DFT results

Compound	Symmetry	Case	Theory	Remark	Result
orthorhombic InHg2RbTe4	I222, #23	neutral In_i defect, 32-atom simulation cell	LDA	-	computed largest gap near EF 0.500 eV; computed electronic gap between occupied and empty levels 0.000 eV
triclinic HgCdMg4Se6	P1, #1	-	PBEsol	doubtful	directionally averaged hole effective mass (harmonic mean) 0.376 m_e
B2 cobalt aluminide	Pm-3m, #221	Au_Al defect, 1 in every 16 substituted	PBEsol+SOC	-	electronic density of states near the Fermi level (within about 0.4 eV) 0.503 states/eV per atom
tetragonal CaRb2Cl2I2	I4/mmm, #139	-	PBEsol	-	atomic volume 37.1 Å³ per atom
Pd4PtRh	-	thin film exposing the (001) face, thickness ≈ 13 Å, indices referred to the ordered cell, Ni substituted for the outermost Pd	PBEsol	-	mean distance to the closest neighbouring atom 2.587 Å; geometric thickness (center to center of the outermost atoms) 11.78 Å; distance from a substituted site to the nearest host atom in the film 2.439 Å
rhombohedral VCu3S3Se	R3m, #160	As_S defect, 1 in every 12 substituted	r2SCAN	-	cell length a 7.755 Å; unit-cell edge length c 9.259 Å; mean dopant-site bond length (CN = 4) 2.370 Å; change in average atomic volume 0.787 %
trigonal WNb2ZrN4(11-20) surface	P3m1, #156	slab thickness = 4.5 Å	r2SCAN	-	electronic density of states near the Fermi level (within about 0.2 eV) 0.591 states/eV per atom
tetragonal Rh5NbMg4(110) surface	P4/mmm, #123	slab thickness = 8.8 Å	r2SCAN	-	surface energy 1.75 J/m^2
rhombohedral ordered Hf0.25Zr0.75S2	R-3m, #166	-	SevenNet-l3i5+D3(BJ) (machine-learned potential)	-	atomic volume 22.3 Å³ per atom
tetragonal MnK2Cl4Br2	I4/mmm, #139	Re_Mn defect, 1 in every 4 substituted	DD-RSH-CAM	-	computed electronic gap between occupied and empty levels 1.694 eV; net spin magnetisation per cell 12 Bohr magnetons; max. atomic spin moment ms 3.800 Bohr magnetons
orthorhombic ordered In0.4Ga0.6N	Imm2, #44	neutral Ga_In defect, 30-atom simulation cell, with respect to the elemental phases	HSE06	-	formation energy E_f -1.19 eV
orthorhombic GeO2 (germanium dioxide)	Ima2, #46	neutral V_O defect (site 2 of 3), 36-atom simulation cell	r2SCAN	-	average outward relaxation of the first-neighbor shell around the defect -0.276 Å; maximum atomic displacement in the host lattice 0.293 Å